Computed values

Task: estimate the PBEsol on r²SCAN geometries result for Ge diffusion via vacancies in RuTi in Pm-3m, #221 (substituting for Ti, as a complex with a vacant Ti site) (remark: not checked against measurements; an upper bound; activation energies built on it missed their lab check).
Answer: migration barrier in all three dimensions 2.72 eV and maximum saddle-point energy of the dopant-moving jumps, with the lowest dopant–vacancy pair as zero 1.94 eV

Task: estimate the harmonic transition-state theory on rev-vdW-DF2 result for Si2H6(ads) → SiH3SiH2(ads) + H(ads) on Mo3Si(110) (Si termination, I precoverage 5.9 nm⁻²) (A = 1.35 nm²) (remark: this method missed its lab check on clean surfaces' barriers; it may split as it lands; getting through the layer probably has a higher barrier).
Answer: log10(kf/s⁻¹) at 200 °C 7.0, log10(kf/s⁻¹) at 300 °C 7.6 and log10(kf/s⁻¹) at 400 °C 8.0

Task: estimate the r²SCAN+rVV10//rev-vdW-DF2 result for BH2* on Ir(211) at an acac precoverage of 1.6 nm⁻² (1.82 nm² cell, acac: acetylacetonate) (remark: the same calculation in rev-vdW-DF2 missed its lab check on clean surfaces; the layer rearranges into a lower form than its reference; an adsorbed state may be short-lived; the search may have missed a lower arrangement of the layer).
Answer: energy of formation from BH3(g) and H2(g) -2.69 eV

Q: What does r²SCAN+rVV10 give for a gain peak (mostly the C-H stretch of CH bonded to two C and Ru) in the infrared difference spectrum (after less before, reacting groups only, field normal to the surface, 20 cm-1 line width) of the step O-H* + Ru(EtCp)2 → O-Ru(EtCp)* + EtCpH on hydroxylated α-Al2O3(0001), with 15.3 bridging OH per nm² (1.4 nm² cell) (remark: not checked against measurements; the product may have lower forms)?
A: The integrated absorption intensity A gained per cell, as for one IR line of equal height is 2.8 km/mol.

Task: estimate the LAK on r²SCAN geometries result for an O atom (bonded to 1 Ga and 3 Zn; 2.68 Å from the defect) at an O vacancy holding one H (charge -1; as H on metal; the missing O was bonded to 2 Ga and 2 Zn; nearest metals Ga at 1.8 Å, Zn at 2.1 Å, Zn at 2.1 Å, Ga at 2.4 Å and Ga at 3.3 Å) in a-Ga-Zn-O (cation ratio Ga:Zn = 2:1) (remark: such values missed their lab check; a learned potential made the glass; metals trap two of the electrons; includes a lasting rearrangement of the glass).
Answer: ¹⁷O quadrupolar coupling constant C_Q 3.63 MHz

Q: What does ωB97M-V/C-PCM//B3LYP-D4 give for the aqueous cleavage of the Ge-Ge bond of Ge(OGeH3)2(GeH3)-GeH3 (a cluster model of germanium under its native oxide) by OH⁻ (explicit solvation by 3 further H2O, 1 mol dm⁻³ etchant, by an associative mechanism) (remark: this method missed its lab check)?
A: The G(reactant complex) − G(separated reactants) at 25 °C is 41.6 kJ mol⁻¹, the free energy of the Ge–O bond-forming transition state TS1 relative to the isolated reactants at 25 °C is 41.6 kJ mol⁻¹, the ΔG for forming the first intermediate, an adduct, from the separate reactants at 25 °C is 17.6 kJ mol⁻¹, the ΔG(separated reactants → TS2) for Ge–Ge bond cleavage at 25 °C is 49.9 kJ mol⁻¹, the Gibbs energy of the 2nd intermediate with respect to the infinitely separated reactants at 25 °C (bond ruptured, new group attached to the centre) is 41.9 kJ mol⁻¹ and the ΔG‡ for H transfer via TS3 measured from the separated reactants at 25 °C is 63.8 kJ mol⁻¹.

Q: What does LDA on r²SCAN+rVV10 geometries give for zb-GaN (F-43m) (110) free-standing film of 10 cation layers (2×2 slab with H2O adsorbed on both sides, 6 per 57 Å² on each, indexed to a 4.5 × 4.5 × 4.5 Å cell) (remark: not checked against measurements)?
A: The excess energy over bulk wurtzite (space group P63mc) and isolated H2O at 0 K is -237.4 meV per cation and the parent bulk energy referenced to wurtzite (P63mc) is 11.4 meV per cation.

Task: estimate the r²SCAN+rVV10 result for the etch step (*NH)2(*O)SiF + HF(g) + HF(g) → (*NH)(*O)SiF2 + *NH2 + HF(g) (HF breaking the Si-N back bond, with a second HF as the proton's relay) on a-Si2N2O (1.7 NH2 nm⁻², 3.4 OH nm⁻², 3.4 NH nm⁻²) (site: Si, initial bonds (Å): F 1.59, O 1.64, N 1.69, N 1.71, bond broken: 1.71 Å, cell area: 1.18 nm²) (remark: not checked against measurements; its edge-sharing tetrahedra may be unusually reactive; one patch of a glass that a learned potential made; one site of one small amorphous model; the surface is metastable, as it has a lower form).
Answer: overall reaction energy (isolated reactants to isolated products) -1.37 eV, energy change on forming the adsorbed products from the separated reactants -1.75 eV and desorption energy E_des of the volatile product 0.38 eV

Q: What does HSE06 hybrid DFT give for Hf on Si's site next to N on O's site in alpha-quartz SiO2 in P3221 (charge +1, spin 1, about C1 symmetry, nucleus: O with 2 Si at 1.60 to 1.62 Å, 2.62 Å from the atom with the most spin)?
A: The isotropic ¹⁷O HFCC is -9.37 MHz, the anisotropic part b of the ¹⁷O hyperfine interaction (A∥ = a_iso + 2b) is -2.47 MHz, the quadrupolar coupling constant χ of oxygen-17 is -5.11 MHz, the quadrupole asymmetry parameter is 0.17, the net spin within the atom's Voronoi cell is 0.032 electrons and the l = 0 projected spin population in the atom's PAW sphere is 0.002 electrons.

Q: What does r2SCAN meta-GGA give for the complex formed by Mg at the Ga position and O at the P position in zinc-blende GaP (charge -2, Cs symmetry, local vibrational mode: the highest of 4)?
A: The fraction of the mode's kinetic energy localized on the defect's O atom is 0.89, the fraction of the mode's kinetic energy on a Ga atom 1.91 Å from the defect's O atom (larger fraction of 2 such atoms) is 0.04, the lower of the kinetic energy distribution (KED) fractions for the 2 gallium atoms 1.91 Å from the defect's oxygen is 0.04 and the angular deviation from ⟨110⟩ of the motion of the oxygen atom in the defect is 0 deg.

Q: What does TASK give for interstitial O atom in the vicinity of the a-HfO2/a-InGa3Zn2O8 interface (0.7 Å deep in the amorphous HfO2 measured from interface #1, number of bonds: 1 to O for charge +2 e, 2 to Hf and 2 to Zn for charge -2 e) (remark: one site in one model; a metastable level in HSE06; the glass itself may hold the carrier; includes a wider rearrangement of the stack; the same calculation in HSE06 missed its lab check)?
A: The Et − Ev (-1/-2), a-InGa3Zn2O8 is 0.68 eV.

Q: What does r2SCAN meta-GGA give for a freestanding 0.66 nm thick membrane with (112) surface orientation, made of NbP in I41md, #109 (6 atomic planes, asymmetric terminations, Nb-terminated upper surface with an ordered array of 3.4 N adatoms per nm², 300 K, current parallel to [1-10], site-projected within atomic spheres) (remark: magnetic here, unlike the bulk, perhaps spuriously; functionals differ widely on its moments)?
A: The layer-resolved ballistic conductance fraction (layer 6 from the top, P plane) is 3.7 %.

Task: estimate the r²SCAN+rVV10 result for a vacuum-separated HfO2 (100) slab containing 6 cation planes and constructed from the antipolar orthorhombic structure (space group Pbca) (ε∥ = -3% (biaxial), both faces clean, (hkl) in the 10.0 × 5.2 × 5.0 Å setting) (remark: not checked against measurements; it may have no barrier to the lower form; only metastable).
Answer: absolute in-plane polar displacement of the cations with respect to the anions at mid-film 0.214 Å and magnitude of the out-of-plane cation–anion polar displacement at the film center 0.005 Å

Task: estimate the rev-vdW-DF2 result for the overall reaction W(CH3)6(g) + 3 N2H4(g) → W(s) + 6 HCN(g) + 12 H2(g) (remark: this method missed its lab check, putting depositions too far uphill).
Answer: electronic reaction energy ΔEr 6.34 eV, ΔG_rxn (200 °C, each gas at 1 bar) -5.04 eV, ΔG_rxn (300 °C, each gas at 1 bar) -6.85 eV and ΔG_rxn (400 °C, each gas at 1 bar) -8.69 eV

Q: What does HSE06 on r²SCAN geometries give for F-43m ZnSe with [P_Se] = 1.4×10²¹ cm⁻³ (6.25% of Se sites) (neutral dopants on a regular lattice, r2SCAN cell of the dopant-free crystal, SOC off) (remark: not checked against measurements)?
A: The depth of EF below the valence-band edge for rigid undoped-host bands with the same hole count is 0.231 eV and the Fermi-level DOS of the undoped crystal in the rigid-band approximation (RBA) at the same hole density p is 9.2e+21 per eV per cm³.

Task: estimate the HSE06 on r²SCAN geometries result for F_i at the undissociated 60° dislocation core in Si in Fd-3m, #227 (Burgers vector 1/2⟨110⟩, line along ⟨110⟩, glide plane (111), core structure: glide set, with a 5/7 ring and its core atoms paired along the line, one defect per 15.4 Å of line) (remark: the same calculation in r2SCAN missed its lab check).
Answer: defect–dislocation interaction energy at defect charge q = +1, with attraction counted as positive 1.17 eV and defect–dislocation interaction energy at defect charge q = -1, with attraction counted as positive 1.32 eV

Task: estimate the DFT-LDA result for the polar Pca2₁ phase of ZrO2 with 3.12 cat.% Ge and 3.12 cat.% Ce (stress-free, Zr30GeCeO64 SQS supercell, one configuration) (remark: not checked against measurements).
Answer: tr(ε∞)/3 5.56

Q: What does ωB97M-V/SMD//B3LYP-D4 give for the aqueous cleavage of the Si-O bond of Si(CH=CH2)(CH3)2-OSiH3 (a cluster model of a silylated oxide or low-k film) by OH⁻ (explicit solvation by 3 further H2O, 1 mol dm⁻³ etchant, by an associative mechanism) (remark: this method missed its lab check)?
A: The G(reactant complex) − G(separated reactants) at 25 °C is 35.3 kJ mol⁻¹, the free energy of the Si–O bond-forming transition state TS1 relative to the isolated reactants at 25 °C is 63.4 kJ mol⁻¹, the Gibbs free energy of the intermediate (adduct) relative to the separated reactants at 25 °C is 53.9 kJ mol⁻¹, the G(TS2) − G(separated reactants) for the Si–O bond-breaking step at 25 °C is 59.1 kJ mol⁻¹ and the G_rel of the product complex (25 °C, reference: infinitely separated reactants) is 0.1 kJ mol⁻¹.

Q: What does r²SCAN with HSE06 band edges give for Bi at the Mg position in normal spinel MgAl2O4 (dopant-favourable growth limit, (Δμ_Bi, Δμ_Mg) = (0, -3.96) eV with respect to the elements) (remark: not checked against measurements)?
A: The formation energy in the +2 charge state with the Fermi level at the valence band maximum is -2.56 eV, the formation energy in the +1 charge state with the Fermi level at the valence band maximum is -0.91 eV, the formation energy in the 0 charge state with the Fermi level at the valence band maximum is 4.98 eV, the formation energy in the -1 charge state with the Fermi level at the valence band maximum is 11.62 eV and the midgap formation energy is 2.68 eV.

Q: What does HSE06 on r²SCAN geometries give for an O atom (bonded to 1 In and 3 Zn; 3.27 Å from the defect) at interstitial H (charge +1; as a hydroxyl; nearest metals Zn at 2.3 Å, Zn at 2.4 Å, In at 2.7 Å, Zn at 2.9 Å and Zn at 3.2 Å) in a-In-Zn-O (cation ratio In:Zn = 1:3) (remark: such values missed their lab check; a learned potential made the glass; includes a lasting rearrangement of the glass)?
A: The ¹⁷O quadrupolar coupling constant C_Q is -3.08 MHz.

Q: What does RPBE//rev-vdW-DF2 give for (CH3)2NNH2* dissociating to N(CH3)2* + NH2* on Rh(111) carrying 1.9 preadsorbed (Cp) per square nanometre (A = 1.57 nm²) (remark: the reactant is unbound in this method, so this means little)?
A: The reaction barrier measured from the adsorbed reactant is 0.40 eV.

Task: estimate the ωB97M-V/SMD//B3LYP-D4 result for the intermediate formed during Mo–O scission of the MoO3 model cluster MoO2(OH)-OMoO2OH by aqueous HF (4 further explicit waters, etchant at 1 mol/L, a path on which the metal first binds the new group; at this point: with the bond whole and a new group other than water on the metal).
Answer: bond order (Wiberg) of the Mo–O linkage to the departing fragment 0.63, IAO partial charge of the central Mo 1.93 e, IAO charge q(O) of the leaving atom -0.80 e and Wiberg bond order (WBO) of the new molybdenum–fluorine bond 0.57

Q: What does rev-vdW-DF2 give for the sublimation 1/2 Hf2(acac)2(OiPr)6(s) → HfC14H28O5(g) (molecular crystal (hypothetical), prototype: Zr analogue, space group: P-1, f.u. per primitive cell: 1) (remark: this method missed its lab check on differences between like compounds; probably too high, as the crystal has no thermal expansion or disorder)?
A: The subl. entropy (298 K, 1 bar) is 307 J/(mol K).

Task: estimate the r²SCAN ΔSCF on r²SCAN+rVV10 geometries result for a surface O atom (bonded to 3 Mo, and to Hf of the adsorbate; 0.2 Å above the adsorbate-free surface's top heavy atom) beside intact adsorbed HfCp2Cl2 on Mo(110), with half a layer of O in threefold hollows (2×1) (coverage 0.89 per nm²) (remark: its lab check passed, but had no case like this).
Answer: O 1s BE (vs. EF, one-point calibration to experiment) 530.72 eV